DFT results

formula; space group; theory; result
orthorhombic TlCu2TaTe4; Ama2; r2SCAN+rVV10; theoretical energy band gap 1.04 eV
monoclinic CsSr2I5; P21/c; Boltzmann equation in r2SCAN; "fractional contribution of intermode tunnelling to κ_ph at T = 300 K from the phonon Boltzmann equation in r2SCAN 50.39 %; r2SCAN Boltzmann-transport lattice thermal conductivity anisotropy (highest/lowest direction) at 300 K 1.09; smallest principal value of the lattice thermal conductivity tensor at 300 K from the Boltzmann transport equation with r²SCAN 0.30 W m-1 K-1; average phonon linewidth-to-frequency ratio at 300 K from the Boltzmann transport equation with r2SCAN 7.11 %; average lattice thermal conductivity at 300 K (r2SCAN) 0.31 W m-1 K-1"
hexagonal lanthanum(II) fluoride (LaF2); P63/mmc; HSE06+D3; E_f -3.67 eV per atom
triclinic V6Si2O13; P-1; r2SCAN+U; "ρ 3.97 g/cm³; formation energy with respect to competing phases 20 meV/atom"
trigonal MgBe2N2; P-3m1; DD-RSH-CAM; theoretical energy band gap 6.28 eV
orthorhombic LiB6C8N6; Pmm2; optB86b-vdW; E_f -0.77 eV per atom
trigonal Mg3Ta3Nb3O11; P3m1; HSE06; theoretical minimum direct energy gap 1.67 eV
Ra2HgSn; Fm-3m; r2SCAN; net spin moment 0.00 Bohr magnetons per atom
Cu9Al3Ge; P-43m; PBEsol; K_0 145 GPa
rhombohedral NaLa2Si2SBr; R3m; PBEsol; E_f -1.32 eV per atom
orthorhombic CsRb2InAs2; Ibam; r2SCAN+rVV10; theoretical energy band gap 0.66 eV
cubic perovskite strontium cobaltate; -; r2SCAN; "spectral bandwidth of optical hyperbolicity 0.00 eV; C*_ab 20; lightness in CIE L*a*b* colour space 79; red–green coordinate a* -1; b* value 20; minimum plasma energy over polarizations 4.52 eV"